Within r²SCAN, monoclinic iron cobalt phosphide FeCoP6 [No. 12] is found to have a C44 of 116 GPa, a C55 of 117 GPa, a C66 of 112 GPa, a C15 of -2.9 GPa, a C25 of 1.3 GPa and a C35 of 1.2 GPa.

Zr3Fe [Pnma] was studied in r²SCAN, where its mean Bader basin volume V_Bader of Zr equals 19.6 Å^3 and its mean Bader basin volume V_Bader of Fe equals 22.0 Å^3.

Within r²SCAN, orthorhombic WMnRhIr intermetallic [No. 47] is found to have a real part ε1 of the complex permittivity for 633 nm light of 15 and an imaginary dielectric function ε2(633 nm) of 44.

Within r²SCAN+rVV10, C9H21CuIN3 [P-1] is found to have an energy above hull (E_hull) of 108 meV/atom, a cohesive energy of the solid of 4.12 eV atom⁻¹, a ρ of 1.89 g/cm3 and an E_form (SOC) of -0.162 eV atom⁻¹.

Tutton salt Rb2Mn(SeO4)2·6H2O was studied in r²SCAN+U, where its splitting between the top valence band and the next same-spin band equals 0.00 eV and its magnitude of the VBM offset between spin channels equals 1.85 eV.

rhombohedral strontium niobium oxide SrNbO3 [No. 167] was studied in r²SCAN, where its imaginary part of the interband dielectric function at 3 eV equals 0.83 and its imaginary part of the interband dielectric function at 5 eV equals 1.2.

orthorhombic CaAg2 intermetallic [No. 74] was studied in r²SCAN, where its C11 equals 88.6 GPa, its C12 equals 32.7 GPa, its C13 equals 64.2 GPa, its C22 equals 72.5 GPa, its C23 equals 35.4 GPa and its C33 equals 88.0 GPa.

237Np Mössbauer spectroscopy of monoclinic francium neptunium sulfide Fr2NpS3 [No. 15] was studied in r²SCAN+rVV10, where its chemical isomer shift of neptunium with respect to NpAl2 equals -11 mm/s.

triclinic nickel selenide Ni3Se4 [No. 2] was studied in r²SCAN, where its product of resistivity and electron mean free path along the least favourable axis equals 75.7 ×10⁻¹⁶ Ω m².

Within r²SCAN, orthorhombic cesium calcium rhodium fluoride CsCaRhF6 [No. 74] is found to have an abs(CQ) for Ca of 2.27 MHz, a highest Ca NQR frequency of 0.442 MHz, an electric field gradient Vzz at Rh of 7.13 ×10²¹ V/m² and an asymmetry parameter of the electric field gradient at Rh of 0.15.

tetragonal actinium osmium silicide AcOs2Si2 [No. 139] was studied in r²SCAN, where its reflectivity (450 nm) equals 39 %, its reflectivity (550 nm) equals 38 %, its reflectivity (633 nm) equals 35 % and its reflectivity (650 nm) equals 35 %.

triclinic barium bismuth titanium oxide BaBi15Ti12O48 [No. 1] was studied in r²SCAN, where its electron DOS mass mde equals 5.0 m₀, its effective density of states in the conduction band at 300 K equals 2.8e+20 cm⁻³, its splitting between the lowest CB and the next like-spin CB equals 2.34 eV, its hole mass equals 3.0 m₀, its mdh* equals 2.9 m₀ and its valence band effective density of states Nv at 300 K equals 1.2e+20 cm⁻³.

tetragonal CaYZnIn intermetallic [No. 99] was studied in r²SCAN, where its ⟨ε2^inter⟩ (800–2500 nm) equals 22.

Within r²SCAN+rVV10, tetragonal Rb2TiBr2Cl4 [No. 139] is found to have an electron eff. mass (ab plane) of 4.0 m₀ and a me*[001] of 1.9 m₀.

orthorhombic lithium neptunium oxide Li2NpO3 [No. 65] was studied in r²SCAN+U, where its computed energy gap equals 1.82 eV.

triclinic Mg4Au2Ga3 intermetallic [No. 2] was studied in r²SCAN, where its real part ε1 of the complex permittivity for 633 nm light equals -16 and its imaginary dielectric function ε2(633 nm) equals 25.